Computed values

compound; symmetry; system; theory; remark; substitution energy [eV]
SrLa2InN; P2/m; substitutional Pb impurity at the In site (PbIn), sublattice concentration 1/6; MACE-MPA-0 (machine-learned potential); -; -0.5
Ti2TaAl9; P-1; substitutional Cd impurity at the Al site (CdAl) (site 3 of 4), sublattice concentration 1/18; PET-MAD-S 1.6 (machine-learned potential); -; 1.4
Nb6WPd; I4/mmm; substitutional Ti impurity at the Nb site (TiNb) (next to 12 Nb, 1 Pd and 1 W), sublattice concentration 1/24; DFT (PBEsol); -; -0.1
Zr2BrCl5; Amm2; substitutional Te impurity at the Br site (TeBr), sublattice concentration 1/4; rev-vdW-DF2; doubtful; 1.1
TaTe2; -; substitutional Nb impurity at the Ta site (NbTa) in a sheet, sublattice concentration 1/12; PET-OMat-S (machine-learned potential); -; -0.3
Y2Au3Ga4Al; C222; substitutional Zn impurity at the Ga site (ZnGa) (site 3 of 3), sublattice concentration 1/12; HSE06 hybrid DFT; -; 0.4
RbKAu2S2; Amm2; substitutional As impurity at the S site (AsS) (6-fold site), sublattice concentration 1/8; DFT (PBEsol); -; 1.7
cubic ZrC; -; substitutional Ga impurity at the Zr site (GaZr), sublattice concentration 1/16; DFT (PBEsol); -; 5.8
Mg2Ni3As; P63/mmc; substitutional In impurity at the Mg site (InMg), sublattice concentration 1/12; rev-vdW-DF2; doubtful: it includes the strain energy of another functional's geometry; 0.3
Pt2In3; P-3m1; substitutional Zn impurity at the In site (ZnIn) (11-fold site), sublattice concentration 1/18; DFT (PBEsol); -; 0.2
La2BiS; R-3m; substitutional Ba impurity at the La site (BaLa), sublattice concentration 1/14; r2SCAN meta-GGA; -; 0.3
rock-salt SnTe; -; substitutional Bi impurity at the Te site (BiTe), sublattice concentration 1/16; rVV10; doubtful: it includes the strain energy of another functional's geometry; 1.2
Mg2Rh5GaB2; P4/mbm; substitutional Al impurity at the B site (AlB), sublattice concentration 1/8; r2SCAN+SOC; doubtful: it includes the strain energy of another functional's geometry; 0.8
orthorhombic KNbO3; -; substitutional Ge impurity at the Nb site (GeNb), sublattice concentration 1/8; DFT-LDA; doubtful: it includes the strain energy of another functional's geometry; 6.3
RaB2SnO6; R-3; substitutional Zr impurity at the Sn site (ZrSn), sublattice concentration 1/7; DFT (PBEsol); -; -5.4
Sn3Si5Ge8; Pm; Ga substituting for Si (site 3 of 5), 1 in 10; PET-OMAD-S (machine-learned potential); -; -0.2